La-doped layered hexagonal Al0.75Sc0.25N (2.08% of cation sites, layers held flat), zero external stress, random alloy modelled by one Al35Sc12LaN48 SQS by LDA (remark: not checked against measurements) -> energy referenced to the wurtzite polymorph 94.5 meV per formula unit
bare Mo(110), inhibitor layer of isopropanol (bound by iPrOH → C3H7O* + ½ H2), 1.54 nm² cell by optB88-vdW//r2SCAN+rVV10 (remark: r2SCAN+rVV10 missed its lab check on layers' densities and losses; the full layer's count is a toss-up) -> mean reaction energy of the molecules added between 3.3 and 3.9 per nm² -1.65 eV, mean reaction energy of the molecules added between 3.9 and 4.6 per nm² -0.75 eV
bromine adatom on the (100) face of HfN with both hafnium and nitrogen in the terminating layer by optB88-vdW//rev-vdW-DF2 (remark: the same calculation in rev-vdW-DF2 missed its lab check on binding energies; the program warned about an electronic state) -> adsorption free energy in the harmonic approximation at 200 °C and 10 Pa -3.38 eV, adsorption free energy in the harmonic approximation at 300 °C and 10 Pa -3.18 eV, adsorption free energy in the harmonic approximation at 400 °C and 10 Pa -2.98 eV
a free-standing (100) film of 6 cation layers cut from rutile (P42/mnm) SnO2, in-plane lattice relaxed, with areas as cut, bare by one-shot HSE06 on r2SCAN+rVV10 orbitals and geometries (remark: not checked against measurements; a one-shot gap may be too wide; the k-mesh can miss a band edge) -> electron affinity E_vac − EC (bulk EC, avg. of both faces) 6.49 eV
a-InZnO (In:Zn = 5:1), In atom (neighbours O at 2.06, 2.12, 2.12, 2.26, 2.36 and 2.58 Å; nearest metal Zn at 2.92 Å), defect-free quenched configuration #1 by LAK ΔSCF on r2SCAN geometries (remark: not checked against measurements; a learned potential made the glass) -> ΔEB(In 3d) with respect to the pristine-film In average 0.33 eV
Si27C18O45H54 supercell representing low-k OSG (SiCOH) with 2 terminal methyls per 3 Si, reaction Si-O + HBr → Si-Br + H-O of one molecule with one Si-O bond, site selected for a low-energy activated complex, Si–O distance 1.65 Å, first shell of 3 O and 1 C for the attacked Si and 2 Si for the leaving O, Si–O–Si = 127° by rev-vdW-DF2 on r2SCAN+rVV10 geometries (remark: not checked against measurements; the glass is a bond-switching model) -> energy of the pre-reaction complex relative to the gas-phase molecule and the bare glass -0.06 eV
NH2/NH-terminated β-Si3N4(0001) (6.0 NH2/nm², 6.0 NH/nm²), etch step (*N)2(*NH)Si(OCH3) + HF(g) + H2O(g) → (*N)2SiF(OCH3)···*NH2 + H2O(g) (HF adding across the Si-N back bond (to *NH), with H2O as the proton's relay), 1.50 nm² supercell by transition-state theory on RPBE//r2SCAN+rVV10 (remark: r2SCAN+rVV10 missed its lab check on barriers; the products lie above the transition state) -> common logarithm of the rate coefficient in s⁻¹ for crossing the barrier from the adsorbed state at 25 °C -11.4, common logarithm of the rate coefficient in s⁻¹ for crossing the barrier from the adsorbed state at 250 °C -1.3, common logarithm of the rate coefficient in s⁻¹ for crossing the barrier from the adsorbed state at 600 °C 4.0
amorphous Si2N2O surface model with NH2, OH and NH groups at respective areal densities of 1.7, 3.4 and 3.4 nm⁻², reaction O-H* + PH3 → O-PH2* + H2, supercell area 1.18 nm², p_gas = 10 Pa by transition-state theory on r2SCAN+rVV10 (remark: this method missed its lab check on sticking probabilities; its edge-sharing tetrahedra may be unusually reactive; one patch of a glass that a learned potential made; the slab has a lower form; with estimated vibrations) -> log10 of the attempt frequency for reaction from the adsorbed state in s⁻¹ at 250 °C 11.2, log10(k/s⁻¹) from the adsorbed state at 250 °C -14.6